According to r2SCAN, zinc diffusing by the vacancy mechanism in RuAl (space group Pm-3m, #221) (replacing ruthenium, with a ruthenium-site vacancy as its partner) has a Bader charge of Zn (at the transition state) of -0.35 e, a magnetic moment of Zn (at the transition state) of 0.0 μB, a relaxation volume (at the transition state) of 4.1 Å³, a shortest Zn-Al distance (at the transition state) of 2.68 Å and a shortest Zn-Ru distance (at the transition state) of 2.85 Å.